First-principles data

compound & system & functional & remark & ¹⁷⁷Hf isotropic hyperfine parameter a_iso [MHz] & axial part (A∥ − A_iso)/2 of the ¹⁷⁷Hf hyperfine tensor [MHz] \\
\hline
monoclinic HfO2 & defect pair of W incorporated on the Hf sublattice and an O-site vacancy, charge +1, spin 1/2, on the O site with 4 Hf at a mean 2.20 Å, about C1 symmetry, nucleus: Hf with 7 O at 2.03 to 2.26 Å, 3.55 Å from the atom with the most spin & DD-PBE0 on HSE06 geometries & hardly checked against measurements for such a metal; the isotropic part lacks core polarization & 8.80 & 0.54 \\